Calculated properties

ordered MgSe0.5Te0.5 [P4/mmm] by MACE-MPA-0 (machine-learned potential) → compression modulus 51 GPa
ordered Ag2ZnSiSe2.5S1.5 [P1] by PET-OMAD-S (machine-learned potential) → compression modulus 60 GPa
MgRhGa [P-62m] by GGA-PBEsol → compression modulus 116 GPa
NbHf5C6 [P-3m1] by GGA-PBEsol → compression modulus 260 GPa